Hf2Se3 (100) surface (space group P21/m), 12.7 Å thick
functional: r²SCAN
specific surface energy: 0.70 J/m2

Ca2Hf3O8 (110) surface (space group C2/m), 5.5 Å thick
functional: DFT-LDA
ionization potential (IP): 6.02 eV

NO2Zr8, (10-10) film, slab thickness of about 12 Å, indexed in the ordered cell, O atoms nearest the surface replaced with Se
functional: HSEsol
electronic DOS in a window of about ±0.2 eV centered on the Fermi energy: 0.599 states/eV per atom

BaCaS2 (space group P63/mmc), Na substituting for Ca, 1 in 8
functional: optB88-vdW
remark: doubtful: it includes the strain energy of another functional's geometry
substitutional energy: 3.72 eV